Calculated properties

MACE-MPA-0 (machine-learned potential) run on mullite-type Al₄Bi₂O₉, Ti-on-Bi substitution (Ti_Bi), 1 out of 4 finished: substitution energy = -3.00 eV
sX-LDA run on AlBN₂ [R3m], (11-20) facet, thickness t = 8.5 Å finished: calculated energy band gap = 3.42 eV
hybrid DFT (HSE06) run on RbSrCl2Br [P4/mbm], (100) surface, 7.6 Å film finished: average nearest-neighbour interatomic distance = 2.954 Å, distance between the top and bottom atomic planes of the slab = 6.643 Å, shortest interatomic contact = 2.735 Å
DFT (LDA) run on 6R-Se₂Ta, Y-on-Ta substitution (Y_Ta) (site 1 of 2), 1 out of 8 (remark: doubtful: the cells may differ in a second way, such as a distortion that only some of them made, so their differences needn't come from the stated change) finished: electronic DOS in a window of about ±0.4 eV centered on the Fermi energy = 0.469 states/eV per atom
DFT (r2SCAN) run on Ir₂Si₃Ti₃ [Cmcm], neutral Si-site vacancy (V_Si) (next to 2 Ir and 7 Ti), 48-atom supercell finished: electronic DOS in a window of about ±0.4 eV centered on the Fermi energy = 0.607 states/eV per atom
r²SCAN0 run on CaGeO₃ wollastonite, Pt-on-Ge substitution (Pt_Ge) (site 2 of 3), 1 out of 6 finished: calculated E_gap (HOMO-LUMO) = 2.973 eV, net spin magnetization integrated over the cell = 2 μ_B, largest atomic spin magnetic moment = 0.734 μ_B
DFT (r2SCAN) run on SrAgIn2Sn [I4mm] finished: electronic DOS in a window of about ±0.4 eV centered on the Fermi energy = 0.231 states/eV per atom
BLYP run on wurtzite MgSe [P6₃mc] finished: calculated energy band gap = 2.93 eV; vs measured: MgSe (zinc blende, F-43m): band gap = 4.05 eV (300 K)
DFT (PBEsol) run on Ni₄RhSc [F-43m], neutral antisite Sc on the Rh sublattice (Sc_Rh), relative to the pure elements, supercell of 24 atoms finished: formation enthalpy = -1.84 eV
optB88-vdW run on Ru₃Ta [P6₃/mmc] finished: electronic DOS in a window of about ±0.4 eV centered on the Fermi energy = 1.153 states/eV per atom
HSEsol run on CuHfInNi [P-3m1], neutral antisite Hf on the Cu sublattice (Hf_Cu), 32-atom supercell finished: electronic DOS in a window of about ±0.4 eV centered on the Fermi energy = 0.398 states/eV per atom
DFT (PBEsol) run on hcp Ag [P6₃/mmc], Li on a lattice site (Li_Ag), Li doping level: 2.78% finished: electronic DOS in a window of about ±0.4 eV centered on the Fermi energy = 0.290 states/eV per atom
hybrid DFT (HSE06) run on SSr [P6₃/mmc] (remark: doubtful: two programs disagree under PBEsol) finished: calculated energy band gap = 3.03 eV; vs measured: SSr (face-centred cubic, Fm-3m): band gap = 4.3 eV
DFT (PBEsol) run on In₂NSr₄ [I4₁/amd], B-on-N substitution (B_N), 1 out of 4 (remark: doubtful: a missing or small moment may come from starting with too little spin, or none) finished: substitution energy = 4.62 eV
HISS run on MgBe2N2 [P-3m1], (10-11) surface, 11.4 Å film finished: conduction band minimum below the vacuum level = 0.86 eV
DFT (r2SCAN) run on HfN₆NbTi₄ [P4/mmm], Mn-on-Ti substitution (Mn_Ti) (site 2 of 2), 1 out of 16 finished: electronic DOS in a window of about ±0.4 eV centered on the Fermi energy = 0.446 states/eV per atom, spin polarisation of the electronic states near the Fermi level = 2.27 %, net spin magnetization integrated over the cell = 0.787 μ_B, largest atomic spin magnetic moment = 1.103 μ_B
PET-OMAD-S (machine-learned potential) run on PdSn₄ [P4/nbm], (101) facet, thickness t = 8.5 Å finished: surface energy γ = 0.63 J/m^2
DFT (PBEsol) run on CoRh₂Ti₂Zr [I4mm] finished: atomic volume = 14.8 Å³/atom
DFT (r2SCAN) run on Ge₃Ir₄La₂Zn [P-4m2], neutral antisite Ge on the Ir sublattice (Ge_Ir) (site 1 of 3), relative to the pure elements, supercell of 30 atoms finished: formation enthalpy = 1.82 eV
HISS run on PtTe5 [P2/m], (100) surface, 15.3 Å film finished: WF = 5.26 eV
DFT (LDA) run on Al₄CuNi₂ [R3m], (11-20) facet, thickness t = 5.5 Å finished: WF = 4.45 eV
hybrid DFT (HSE06) run on Ir₂Si [Pnma], Al-on-Si substitution (Al_Si), 1 out of 8 finished: electronic DOS in a window of about ±0.4 eV centered on the Fermi energy = 0.282 states/eV per atom
DFT (PBEsol) run on MoO₄Zn [P2/c], P-on-Zn substitution (P_Zn), 1 out of 4 (remark: doubtful: it relaxed to a cell whose proportions differ from the given one's by over 8%) finished: net spin magnetization integrated over the cell = 3 μ_B, largest atomic spin magnetic moment = 0.814 μ_B
DFT (r2SCAN) run on Hf₅Ir₆Mg [Immm], (001) facet, thickness t = 6.5 Å finished: WF = 4.48 eV